Calculated properties

| crystal | system | method | remark | result |
|---|---|---|---|---|
| elementary step Al(CH₃)₂Cl* + * → Al(CH₃)₂* + Cl* on Ni₂Al₃(101̄1) with Al termination | - | optB88-vdW//rev-vdW-DF2 | the same calculation in rev-vdW-DF2 missed its lab check | E_a from the adsorbed reactant 0.28 eV; TS energy vs. gas-phase reactant -1.48 eV |
| electrically neutral 180° domain boundary in monolayer PbSnTe₂ (SnS type) whose upper half holds Sn and Te and lower half Pb and Te | initialized with the wall between two rows, supercell of 10 cells with two walls | r2SCAN+rVV10 | not checked against measurements; the walls overlap; the wall may be at a saddle, and functionals differ widely | domain-wall energy per unit length (negative when stripes are favoured) 6.16 meV/Å; maximum polar displacement between domain walls normalized to the single-domain value 0.72 |
| isolated Au atom on a WS₂ monolayer under 3% in-plane biaxial tensile strain | - | DFT (PBEsol) | the same calculation in r2SCAN+rVV10 missed its lab check on barriers | adatom migration barrier for hopping in the most favorable direction 0.011 eV |
| SiH₂CH₃–H bond-breaking step SiH₃CH₃* → SiH₂CH₃* + H* on Si-terminated t-MoSi₂(112) with 1.8 C₆H₆ nm⁻² preadsorbed | in-plane cell area 1.65 nm² | harmonic transition-state theory on rev-vdW-DF2 | this method missed its lab check on clean surfaces' barriers | 200 °C forward rate constant, log10(k/s⁻¹) 6.1; 300 °C forward rate constant, log10(k/s⁻¹) 7.1; 400 °C forward rate constant, log10(k/s⁻¹) 7.7 |